Simulation summary

* the transition state of the gas-phase protolysis SiH2INH2 + NH3 → SiH2(NH2)2 + HI, singlet path, step 2 of 2: ωB97X-D3(BJ) imaginary frequency ν‡ (absolute value) 203 cm^-1, Hirshfeld group charge Q of the atoms originating from the first reactant -0.10 e
* gas-phase protonolysis TS for Ta(CH3)3Cl2 + PH3 → Ta(CH3)2(PH2)Cl2 + CH4, singlet path: ωB97X-D3(BJ) imaginary frequency ν‡ (absolute value) 912 cm^-1, d(Ta–H) of the additional bond between the reactants 1.95 angstrom, MBO of the extra Ta–H bond between the two reactants 0.22, Hirshfeld group charge Q of the atoms originating from the first reactant -0.09 e
* gas-phase protonolysis TS for TaI5 + (CH3)2NNH2 → Ta(CH3N(CH3)NH)I4 + HI, singlet path, step 1 of 2: ωB97X-D3(BJ) imaginary frequency ν‡ (absolute value) 65 cm^-1, Hirshfeld group charge Q of the atoms originating from the first reactant -0.40 e
* transition state of the gas-phase ligand exchange Rh(hfac)(CO)2 + SiH2Cl2 → RhCl(CO)2 + SiH2ClOC(CF3)(CHC(CF3)(O)), singlet path; hfac: hexafluoroacetylacetonate: ωB97X-D3(BJ) imaginary frequency ν‡ (absolute value) 131 cm^-1, Hirshfeld group charge Q of the atoms originating from the first reactant 0.16 e
* the transition state of the gas-phase reaction MoCl5 + SiH3OH → Mo(OSiH3)Cl4 + HCl, doublet path; second reactant: a molecular model of a lone silanol, in its smallest model; surface modeled: silica: ωB97X-D3(BJ) imaginary frequency ν‡ (absolute value) 956 cm^-1, Hirshfeld group charge Q of the atoms originating from the first reactant 0.00 e, spin density summed over the first reactant's atoms 0.99
* transition state of the gas-phase ligand exchange Ir(acac)3 + BH3 → IrH(acac)2 + BH2OC(CH3)(CHC(CH3)(O)), singlet path, step 1 of 2; acac: acetylacetonate: ωB97X-D3(BJ) imaginary frequency ν‡ (absolute value) 320 cm^-1, Hirshfeld group charge Q of the atoms originating from the first reactant 0.36 e
* transition state for the gas-phase ligand-exchange reaction TaI5 + TiCl4 → TaClI4 + TiCl3I, singlet path, step 1 of 2: ωB97X-D3(BJ) imaginary frequency ν‡ (absolute value) 18 cm^-1, Hirshfeld group charge Q of the atoms originating from the first reactant 0.01 e
* transition state of the gas-phase abstraction Rh(EtCp)(cod) + H → Rh(cyclo[CH2CH2CHCHCH2CHCHCH])(EtCp) + H2, doublet path; cod: 1,5-cyclooctadiene: ωB97X-D3(BJ) imaginary frequency ν‡ (absolute value) 1330 cm^-1, Hirshfeld group charge Q of the atoms originating from the first reactant 0.05 e, spin density summed over the first reactant's atoms 0.52
* activated complex of the gas-phase reaction in which Si2Cl6 silylates MoCl4 to yield Mo(SiCl3)Cl3 and SiCl4, triplet path: ωB97X-D3(BJ) imaginary frequency ν‡ (absolute value) 74 cm^-1, d(Mo–Cl) of the additional bond between the reactants 2.56 angstrom, MBO of the extra Mo–Cl bond between the two reactants 0.48, d(Mo–Si) of the additional bond between the reactants 2.73 angstrom, MBO of the extra Mo–Si bond between the two reactants 0.49, d(Cl–Si) of the additional bond between the reactants 2.79 angstrom
* transition state of the gas-phase oxygen transfer Ir(EtCp)(CO) + N2O → IrO(EtCp)(CO) + N2, singlet path, step 2 of 2: ωB97X-D3(BJ) imaginary frequency ν‡ (absolute value) 329 cm^-1, d(Ir–N) of the additional bond between the reactants 1.97 angstrom, MBO of the extra Ir–N bond between the two reactants 0.61, Hirshfeld group charge Q of the atoms originating from the first reactant 0.48 e
* transition state of the gas-phase ligand exchange MoCp2Cl2 + SiH3N(CH3)2 → Mo(N(CH3)2)Cp2Cl + SiH3Cl, singlet path, step 2 of 2: ωB97X-D3(BJ) imaginary frequency ν‡ (absolute value) 258 cm^-1, Hirshfeld group charge Q of the atoms originating from the first reactant 0.19 e
* transition state of the gas-phase silylation MoHCp(CO)3 + SiH4 → MoH(SiH3)(CO)3 + CpH, singlet path: ωB97X-D3(BJ) imaginary frequency ν‡ (absolute value) 770 cm^-1, d(Mo–H) of the additional bond between the reactants 1.75 angstrom, MBO of the extra Mo–H bond between the two reactants 0.50, d(H–Si) of the additional bond between the reactants 1.84 angstrom, MBO of the extra H–Si bond between the two reactants 0.32, Hirshfeld group charge Q of the atoms originating from the first reactant 0.11 e
* the transition state of the gas-phase ligand exchange RuHCl(CO)3 + SiH4 → RuH2(CO)3 + SiH3Cl, singlet path: ωB97X-D3(BJ) imaginary frequency ν‡ (absolute value) 257 cm^-1, d(Ru–Si) of the additional bond between the reactants 2.82 angstrom, MBO of the extra Ru–Si bond between the two reactants 0.29, Hirshfeld group charge Q of the atoms originating from the first reactant 0.08 e
* transition state for the gas-phase ligand-exchange reaction SiH(OCH3)3 + SiH4 → SiH2(OCH3)2 + SiH3OCH3, singlet path: ωB97X-D3(BJ) imaginary frequency ν‡ (absolute value) 164 cm^-1, d(Si–Si) of the additional bond between the reactants 2.84 angstrom, Mayer bond index of the additional Si–Si bond between the reactant fragments 0.14, Hirshfeld group charge Q of the atoms originating from the first reactant 0.10 e
* gas-phase protonolysis TS for MoO2(OH)Cl + H2O → MoO2(OH)2 + HCl, singlet path: ωB97X-D3(BJ) imaginary frequency ν‡ (absolute value) 726 cm^-1, Hirshfeld group charge Q of the atoms originating from the first reactant -0.05 e
* the transition state of the gas-phase ligand exchange TaI5 + GeH4 → TaHI4 + GeH3I, singlet path: ωB97X-D3(BJ) imaginary frequency ν‡ (absolute value) 236 cm^-1, d(Ta–Ge) of the additional bond between the reactants 3.37 angstrom, MBO of the extra Ta–Ge bond between the two reactants 0.18, Hirshfeld group charge Q of the atoms originating from the first reactant -0.04 e
* the second transition state in the aqueous cleavage of the Zn-O bond of Zn(OH)(H2O)2-OSn(OH)3 (a cluster model of an oxide of In, Ga, Zn or Sn, such as IGZO or ITO) by oxalic acid, 3 further explicit waters, etchant at 1 mol/L, a path on which the metal first binds the new group; at this point: Zn-O forms: B3LYP-D4/C-PCM imaginary frequency (absolute value) 39 cm^-1, angle between the incoming and leaving groups at the reaction center 70 deg
* the transition state of the gas-phase protolysis SiH2Cl2 + PH3 → PH2SiH2Cl + HCl, singlet path: ωB97X-D3(BJ) imaginary frequency ν‡ (absolute value) 982 cm^-1, d(Cl–P) of the additional bond between the reactants 2.88 angstrom, MBO of the extra Cl–P bond between the two reactants 0.18, Hirshfeld group charge Q of the atoms originating from the first reactant -0.31 e
* transition state of the gas-phase oxidative addition Ir(acac)(CO)2 + GeH4 → IrH(GeH3)(acac)(CO)2, singlet path; acac: acetylacetonate: ωB97X-D3(BJ) imaginary frequency ν‡ (absolute value) 177 cm^-1, Hirshfeld group charge Q of the atoms originating from the first reactant -0.02 e
* transition state for the gas-phase ligand-exchange reaction BBr3 + Al(C2H5)3 → BBr2CH2CH3 + Al(C2H5)2Br, singlet path: ωB97X-D3(BJ) imaginary frequency ν‡ (absolute value) 206 cm^-1, Hirshfeld group charge Q of the atoms originating from the first reactant 0.15 e
* the transition state of the gas-phase ligand exchange Nb(CH3)3Cl2 + Zn(C2H5)2 → Nb(C2H5)(CH3)2Cl2 + Zn(C2H5)(CH3), singlet path: ωB97X-D3(BJ) imaginary frequency ν‡ (absolute value) 53 cm^-1, d(Nb–Zn) of the additional bond between the reactants 2.79 angstrom, MBO of the extra Nb–Zn bond between the two reactants 0.16, d(Nb–H) of the additional bond between the reactants 2.34 angstrom, MBO of the extra Nb–H bond between the two reactants 0.12, d(Cl–Zn) of the additional bond between the reactants 2.30 angstrom
* the transition state of the gas-phase insertion Pt(MeCp)(CH3)3 + SiHCl → Pt(SiHClCH3)(MeCp)(CH3)2, singlet path: ωB97X-D3(BJ) imaginary frequency ν‡ (absolute value) 205 cm^-1, Hirshfeld group charge Q of the atoms originating from the first reactant 0.18 e
* TS of the addition channel leading to OsO3(OH)F in the gas-phase reaction of OsO4 with HF, singlet path: ωB97X-D3(BJ) imaginary frequency ν‡ (absolute value) 943 cm^-1, Hirshfeld group charge Q of the atoms originating from the first reactant 0.12 e